DFT results

Calculations on YNbSe4 in C2/c with HSE yield a calculated smallest direct gap of 0.664 eV.
Calculations on AuC$_4$N$_3$ in Ima2 with HSE06+D3 yield a calculated band gap of 3.95 eV.